First-principles data

With r2SCAN on r2SCAN+rVV10 geometries, we obtain for a surface Pd atom (bonded to 9 Pd, and to O of the adsorbate; 0.1 Å above the adsorbate-free surface's top heavy atom) beside intact adsorbed HCOOH on uncovered (111) face of palladium (adsorbed at a surface density of 0.95 × 10¹⁴ per cm²) a Bader charge on Pd in the ground state of 0.13 e and a net Bader charge of the core-ionized palladium atom, core-hole charge included of 0.28 e.
With DFT (r2SCAN), we obtain for interstitial Pd in amorphous Ti47N33O20 (largest-void insertion with ionic relaxation, mean of the per-site values) (remark: a learned potential made the glass) an atoms-in-molecules (AIM) charge on Pd at the saddle of the easiest diffusion jump of -0.09 e, a Bader volume of Pd at the saddle point of the lowest-barrier hop of 18.3 Å3, a magnetic moment of Pd at the saddle point of the lowest-barrier hop of 0 μB and a NN distance of Pd (saddle point, lowest-barrier hop) of 2.10 angstrom.
With DFT (r2SCAN), we obtain for Pd(i) diffusion in niobium diboride [P6/mmm] a Bader charge on Pd at the saddle point of -0.58 e, a magnetic moment of Pd at the transition state of 0 μB, a defect relaxation volume in the saddle-point configuration of 25.6 Å3, a shortest Pd–B separation in the transition-state geometry of 2.03 angstrom and a shortest Pd–Nb separation in the transition-state geometry of 2.23 angstrom.
Calculations on Pd migration by the vacancy mechanism in TaN [P-6m2] (on N's site, paired with a vacancy of N) with DFT (r2SCAN) yield a Bader charge on Pd in the most stable configuration of -0.97 e, a magnetic moment of the palladium atom in the minimum-energy configuration of 0 μB, a relaxation volume in the lowest-energy state of 14.6 Å3, a nearest palladium-tantalum separation in the lowest-energy state of 2.37 angstrom and a nearest palladium-nitrogen separation in the lowest-energy state of 2.62 angstrom.